DFT results

Calculations on the reaction HCl(g) → HCl(surface, split or whole) on monolayer H-terminated Si(110) (one H per top Si atom) after adsorbing 3.2 HCl molecules per nm² (periodic surface cell, 1.25 nm² in area) with rev-vdW-DF2//r2SCAN+rVV10 (remark: r2SCAN+rVV10 missed its lab check on metals; a rebuilt layer, which a real surface needn't reach) yield a mean reaction energy between zero coverage and this coverage of -0.59 eV and an incremental reaction energy, averaged from 2.4 per nm² up to this coverage of -0.40 eV. Calculations on the reaction HI(g) → I(surface) + 1/2 H2(g) on I-covered Cu(111) at a coverage of 13.7 I atoms/nm², starting from the clean surface (periodic surface cell, 0.66 nm² in area) with rev-vdW-DF2//r2SCAN+rVV10 (remark: r2SCAN+rVV10 missed its lab check; a rebuilt layer, which a real surface needn't reach; r2SCAN+rVV10's magnetism here may be an artefact) yield a mean reaction energy between zero coverage and this coverage of -0.93 eV. With rev-vdW-DF2//r2SCAN+rVV10, we obtain for the reaction H(g) → H(surface) on H-covered Al(110) at a coverage of 2.2 H atoms/nm², starting from the clean surface (periodic surface cell, 0.90 nm² in area) (remark: r2SCAN+rVV10 missed its lab check) a mean reaction energy between zero coverage and this coverage of -2.36 eV. Calculations on the reaction HCl(g) → HCl(surface, split or whole) on initially bare Si0.5Ge0.5(100), with buckled dimers (p(2×2)), after adsorbing 3.3 HCl per nm² (periodic surface cell, 1.23 nm² in area) with r2SCAN+rVV10 (remark: this method missed its lab check on metals; one random arrangement of the alloy) yield a mean reaction energy between zero coverage and this coverage of -2.56 eV and an incremental reaction energy, averaged from 1.6 per nm² up to this coverage of -2.65 eV. Calculations on the reaction OH(surface) + HF(g) → F(surface) + H2O(g) on hydroxylated monoclinic HfO2(-111), with 2.3 terminal OH and 2.3 bridging OH per nm², after replacing 3.1 OH per nm² by F (periodic surface cell, 1.31 nm² in area) with HSE06//r2SCAN+rVV10 (remark: not checked against measurements) yield a mean reaction energy between zero coverage and this coverage of -0.50 eV and an incremental reaction energy, averaged from 1.5 per nm² up to this coverage of -0.42 eV. Calculations on the reaction O(surface) + F2(g) → 2 F(surface) + 1/2 O2(g) on rearranged surface-fluorinated wz-ZnO(10-10) slab bearing F, with a further 2 F substituted for each of 2.2 O atoms per nm² (periodic surface cell, 1.34 nm² in area) with r2SCAN+rVV10 (remark: not checked against measurements; a rebuilt layer, which a real surface needn't reach) yield a mean reaction energy between zero coverage and this coverage of -4.73 eV. With r2SCAN+rVV10, we obtain for the reaction 1/2 S2(g) → S(surface) on S-covered Ni(111) at a coverage of 6.4 S atoms/nm², starting from the clean surface (periodic surface cell, 0.62 nm² in area) (remark: this method missed its lab check; its electronic state is in doubt) a mean reaction energy between zero coverage and this coverage of -2.76 eV and an incremental reaction energy, averaged from 4.8 per nm² up to this coverage of -2.35 eV. Calculations on the reaction O(surface) + F2(g) → 2 F(surface) + 1/2 O2(g) on initially adsorbate-free anatase TiO2(101) with 7.8 × 10¹⁴ O atoms/cm² replaced, 2 F for each O (periodic surface cell, 1.16 nm² in area) with HSE06//r2SCAN+rVV10 (remark: not checked against measurements; a rebuilt layer, which a real surface needn't reach) yield a mean reaction energy between zero coverage and this coverage of -4.29 eV. Calculations on the reaction N(surface) + 3 HF(g) → 3 F(surface) + NH3(g) on initially bare AlN(10-10), after replacing 6.5 N per nm² by 3 F each (0.93 nm² cell) with HSE06//r2SCAN+rVV10 (remark: not checked against measurements; a rebuilt layer, which a real surface needn't reach) yield a mean reaction energy between zero coverage and this coverage of -4.75 eV and an incremental reaction energy, averaged from 4.3 per nm² up to this coverage of -3.73 eV. Calculations on the reaction 1/2 H2(g) → H(surface) on Ge(100)-p(2×2) + 1.6 H/nm², adsorbed on the bare buckled-dimer surface (periodic surface cell, 1.28 nm² in area) with HSE06//r2SCAN+rVV10 (remark: r2SCAN+rVV10 missed its lab check on metals) yield a mean reaction energy between zero coverage and this coverage of -0.60 eV. Calculations on the reaction O(surface) + 2 HBr(g) → 2 Br(surface) + H2O(g) on pristine monoclinic ZrO2(-111) slab after swapping 3.0 O atoms per nm² for 2 Br atoms each (periodic surface cell, 1.33 nm² in area) with r2SCAN+rVV10 (remark: not checked against measurements) yield a mean reaction energy between zero coverage and this coverage of -1.92 eV and an incremental reaction energy, averaged from 1.5 per nm² up to this coverage of -1.43 eV. With rev-vdW-DF2//r2SCAN+rVV10, we obtain for the reaction N(surface) + 3/2 Cl2(g) → 3 Cl(surface) + 1/2 N2(g) on rearranged, initially bare β-Si3N4(0001) with 1.3 N/nm² each replaced by 3 Cl (periodic surface cell, 1.50 nm² in area) (remark: not checked against measurements; a rebuilt layer, which a real surface needn't reach; its edge-sharing tetrahedra may be unusually reactive) a mean reaction energy between zero coverage and this coverage of -8.50 eV. Calculations on the reaction O(surface) + Br2(g) → 2 Br(surface) + 1/2 O2(g) on initially clean α-Al2O3(0001) slab in which 0.7 oxygen atoms per nm² have each been exchanged for 2 Br (periodic surface cell, 1.37 nm² in area) with HSE06//r2SCAN+rVV10 (remark: not checked against measurements) yield a mean reaction energy between zero coverage and this coverage of -0.12 eV. With RPBE//r2SCAN+rVV10, we obtain for the reaction 1/2 N2(g) → N(surface) on N-covered Mo(110) at a coverage of 3.6 N atoms/nm², starting from the clean surface (periodic surface cell, 0.84 nm² in area) (remark: r2SCAN+rVV10 missed its lab check) a mean reaction energy between zero coverage and this coverage of -1.48 eV and an incremental reaction energy, averaged from 1.2 per nm² up to this coverage of -1.57 eV. With rev-vdW-DF2//r2SCAN+rVV10, we obtain for the reaction N(surface) + 3 HCl(g) → 3 Cl(surface) + NH3(g) on GaN(10-10), initially unterminated, after 1.0 N/nm² were exchanged for 3 Cl each (periodic surface cell, 0.99 nm² in area) (remark: not checked against measurements) a mean reaction energy between zero coverage and this coverage of -4.16 eV. With r2SCAN+rVV10, we obtain for the reaction 1/2 N2(g) → N(surface) on initially bare Ru(0001), after adsorbing 4.0 N per nm² (0.76 nm² cell) (remark: this method missed its lab check) a mean reaction energy between zero coverage and this coverage of -1.24 eV and an incremental reaction energy, averaged from 1.3 per nm² up to this coverage of -1.15 eV.